Simulation summary

crystal  symmetry  case  theory  remark  formation energy with Fermi level in mid gap [eV]
BaGeTeO6  P-6c2  Sb on Te's site, in the growth that favours it most  r²SCAN with HSE06 band edges  further charges may be stable  0.96
triclinic PbC₁₂N₄H₁₀Br₂  P1̄, #2  O_N, 2i site at (0.49, 0.56, 0.47), in equilibrium with the host's decomposition products  r²SCAN+rVV10 with HSE06 band edges  further charges may be stable  1.93